Simulation summary

At the mBJ level, Ge-site Al in α-cristobalite GeO2 (1 out of 8) shows a net spin moment of the cell of 1 μB and a largest spin moment on one atom of 0.264 μB. According to GGA-PBE, a neutral Ge vacancy (site 3 of 3) in Ge3Si5 (Cm) (calculated in a cell of 32 atoms) (remark: doubtful) has a net spin moment of the cell of 0.371 μB and a largest spin moment on one atom of 0.044 μB. According to r²SCAN, C-site N (site 1 of 4) in 8H-SiC (P63mc) (12.5% N substitution) (remark: doubtful) has a net spin moment of the cell of 0.337 μB and a largest spin moment on one atom of 0.043 μB. At the revPBE+D3(BJ) level, a neutral Cd vacancy (site 2 of 2) in Cd2SeSO8 (Pm) (24-atom cell) shows a net spin moment of the cell of 1.999 μB and a largest spin moment on one atom of 0.379 μB. At the vdW-DF level, Mo-site W in cubic GaMo4S8 (1 out of 8) shows a net spin moment of the cell of 1.75 μB and a largest spin moment on one atom of 0.219 μB. At the r²SCAN level, S-site Bi (site 2 of 4) in MoWSe2S2 (P3m1) (1 out of 12) (remark: doubtful: the moment doesn't fit the electron count, so bands are partly filled on this k-mesh) shows a net spin moment of the cell of 0.859 μB and a largest spin moment on one atom of 0.126 μB. At the PW91 level, a neutral Cd vacancy in Mg2CdZnO4 (P3m1) (32-atom cell) shows a net spin moment of the cell of 2 μB and a largest spin moment on one atom of 0.369 μB. According to r2SCAN+D4, a neutral Sb antisite on the Se site (next to 3 Bi and 3 Sb) in BiSb3Se3Te3 (Cm) (calculated in a cell of 30 atoms) (remark: doubtful: the moment doesn't fit the electron count, so bands are partly filled on this k-mesh) has a net spin moment of the cell of 0.756 μB and a largest spin moment on one atom of 0.061 μB.